rVV10 predicts that V_Se× (next to 2 Al and 1 Sb) in AlSbSe4 in C2/m (simulation box of 36 atoms) has an avg. 1NN radial relaxation around the defect (+ outward, − inward) of 0.250 Å and a greatest distance moved by any host atom of 0.313 Å.
r2SCAN predicts that Ga_P× in Ga4N2PSb in Pmm2 (simulation box of 32 atoms) has an avg. 1NN radial relaxation around the defect (+ outward, − inward) of -0.003 Å and a greatest distance moved by any host atom of 0.104 Å.
r2SCAN gives V_Si× (10-fold site) in B2Mn6Si in Immm (simulation box of 36 atoms) an avg. 1NN radial relaxation around the defect (+ outward, − inward) of -0.023 Å and a greatest distance moved by any host atom of 0.102 Å.
r2SCAN gives Ge_Ni× in GeHf4Ni in I422 (simulation box of 24 atoms) an avg. 1NN radial relaxation around the defect (+ outward, − inward) of 0.032 Å and a greatest distance moved by any host atom of 0.086 Å.
r2SCAN predicts that a neutral As vacancy (next to 2 Al and 2 In) in In3AlAs4 in Amm2 (32-atom cell) has an avg. 1NN radial relaxation around the defect (+ outward, − inward) of -0.076 Å and a greatest distance moved by any host atom of 0.558 Å.
r2SCAN predicts that Zn_Ga× in AlGa3O8Zn2 in R-3m (simulation box of 28 atoms) has an avg. 1NN radial relaxation around the defect (+ outward, − inward) of 0.049 Å and a greatest distance moved by any host atom of 0.055 Å.
r2SCAN gives V_I× (site 2 of 2) in I6LaNa2Tl in R3 (simulation box of 30 atoms) an avg. 1NN radial relaxation around the defect (+ outward, − inward) of -0.287 Å and a greatest distance moved by any host atom of 1.580 Å.
r2SCAN gives a neutral O vacancy (next to 2 Mn and 2 Nb) in Nb6Mn3O11 in P-3m1 (40-atom cell) (remark: not the ground state) an avg. 1NN radial relaxation around the defect (+ outward, − inward) of -0.100 Å and a greatest distance moved by any host atom of 0.254 Å.
r2SCAN gives a neutral Y vacancy in Mg3Y3Ir2Zn in P31m (27-atom cell) an avg. 1NN radial relaxation around the defect (+ outward, − inward) of -0.160 Å and a greatest distance moved by any host atom of 2.881 Å.
r2SCAN predicts that Va_C× (site 4 of 6) in C2SiV in P3m1 (simulation box of 48 atoms) has an avg. 1NN radial relaxation around the defect (+ outward, − inward) of -0.193 Å and a greatest distance moved by any host atom of 0.481 Å.
r2SCAN gives a neutral Ir-on-Ca antisite (8-fold site) in Ca2Ir2GaSi in P4mm (24-atom cell) an avg. 1NN radial relaxation around the defect (+ outward, − inward) of -0.086 Å and a greatest distance moved by any host atom of 0.291 Å.
r2SCAN predicts that V_Ge× (site 1 of 2) in GeSi2Sn in R3m (simulation box of 32 atoms) has an avg. 1NN radial relaxation around the defect (+ outward, − inward) of -0.635 Å and a greatest distance moved by any host atom of 2.293 Å.
r2SCAN gives V_Sr× (17-fold site) in Mg9Sr3Zn2 in Immm (simulation box of 42 atoms) an avg. 1NN radial relaxation around the defect (+ outward, − inward) of -0.127 Å and a greatest distance moved by any host atom of 1.181 Å.
r2SCAN gives Al_Co× in Al3Co in Cmcm (simulation box of 24 atoms) an avg. 1NN radial relaxation around the defect (+ outward, − inward) of 0.073 Å and a greatest distance moved by any host atom of 0.290 Å.
r2SCAN predicts that V_In× in CuIn2Pd9 in P4/mmm (simulation box of 24 atoms) has an avg. 1NN radial relaxation around the defect (+ outward, − inward) of -0.040 Å and a greatest distance moved by any host atom of 0.073 Å.
r2SCAN predicts that V_Pd× in AlAu8Pd2 in P-1 (simulation box of 33 atoms) has an avg. 1NN radial relaxation around the defect (+ outward, − inward) of -0.035 Å and a greatest distance moved by any host atom of 0.083 Å.
r2SCAN predicts that V_W× in RuTaTiW in P4mm (simulation box of 32 atoms) has an avg. 1NN radial relaxation around the defect (+ outward, − inward) of -0.035 Å and a greatest distance moved by any host atom of 0.071 Å.
r2SCAN predicts that V_Mn× in L12 MnPd3 (simulation box of 32 atoms) has an avg. 1NN radial relaxation around the defect (+ outward, − inward) of -0.020 Å and a greatest distance moved by any host atom of 0.020 Å.
r2SCAN predicts that V_Ga× (site 1 of 3) in Ga4Ni3RuY2 in P-4m2 (simulation box of 30 atoms) has an avg. 1NN radial relaxation around the defect (+ outward, − inward) of -0.767 Å and a greatest distance moved by any host atom of 0.770 Å.
r2SCAN gives Te_S× (next to 2 Cd and 2 Hg) in CdHgSTe in Pm (simulation box of 24 atoms) an avg. 1NN radial relaxation around the defect (+ outward, − inward) of 0.215 Å and a greatest distance moved by any host atom of 0.241 Å.
PBEsol gives a neutral Al vacancy (14-fold site) in CaFe4Al8 in C2/m (26-atom cell) an avg. 1NN radial relaxation around the defect (+ outward, − inward) of -0.009 Å and a greatest distance moved by any host atom of 0.224 Å.
r2SCAN predicts that a neutral Ta vacancy in TaMoIr2Co4 in Amm2 (32-atom cell) has an avg. 1NN radial relaxation around the defect (+ outward, − inward) of -0.066 Å and a greatest distance moved by any host atom of 0.125 Å.
r2SCAN predicts that a neutral Sn vacancy in Ba3Sn2BiO9 in P-3m1 (30-atom cell) has an avg. 1NN radial relaxation around the defect (+ outward, − inward) of 0.180 Å and a greatest distance moved by any host atom of 0.275 Å.
r2SCAN gives V_Y× in BCoNY in P4/nmm (simulation box of 32 atoms) an avg. 1NN radial relaxation around the defect (+ outward, − inward) of 0.090 Å and a greatest distance moved by any host atom of 0.127 Å.
r2SCAN predicts that a neutral S-on-Ag antisite in YAgS2 in P3m1 (36-atom cell) (remark: doubtful: a label or description may not fit the structure that was computed) has an avg. 1NN radial relaxation around the defect (+ outward, − inward) of -0.140 Å and a greatest distance moved by any host atom of 1.152 Å.
r2SCAN predicts that V_Ru× in CuRu4Ti5 in P4/m (simulation box of 30 atoms) has an avg. 1NN radial relaxation around the defect (+ outward, − inward) of -0.057 Å and a greatest distance moved by any host atom of 0.085 Å.
r2SCAN gives a neutral Pt vacancy (site 4 of 5) in TiFePt14 in P4/mmm (32-atom cell) an avg. 1NN radial relaxation around the defect (+ outward, − inward) of -0.073 Å and a greatest distance moved by any host atom of 0.074 Å.
r2SCAN predicts that a neutral Nb-on-Hf antisite (site 4 of 4) in Hf4NbCN4 in Cm (30-atom cell) has an avg. 1NN radial relaxation around the defect (+ outward, − inward) of 0.048 Å and a greatest distance moved by any host atom of 0.070 Å.
r2SCAN predicts that V_Zr× in vacancy-ordered double perovskite cesium hexachlorozirconate (simulation box of 36 atoms) has an avg. 1NN radial relaxation around the defect (+ outward, − inward) of -0.202 Å and a greatest distance moved by any host atom of 0.894 Å.
r2SCAN predicts that a neutral Pt vacancy (next to 4 Ag and 8 Pt) in HfPt6Ag in P4/mmm (32-atom cell) has an avg. 1NN radial relaxation around the defect (+ outward, − inward) of -0.038 Å and a greatest distance moved by any host atom of 0.145 Å.
r2SCAN predicts that V_Sr× in Ba6PdSr2 in Fm-3m (simulation box of 36 atoms) has an avg. 1NN radial relaxation around the defect (+ outward, − inward) of 0.004 Å and a greatest distance moved by any host atom of 0.035 Å.
r2SCAN predicts that V_Br× (next to 3 Cs and 3 K) in Br3CsK2 in P-3m1 (simulation box of 24 atoms) has an avg. 1NN radial relaxation around the defect (+ outward, − inward) of 0.004 Å and a greatest distance moved by any host atom of 0.016 Å.